{"compound": "AgZrO3", "space_group": "No. 2", "method": "r2SCAN meta-GGA", "remark": "the magnetic order is undecided", "maximum magnetic moment on an individual atom [μ_B]": 0.41, "saturation magnetization [T]": 0.00}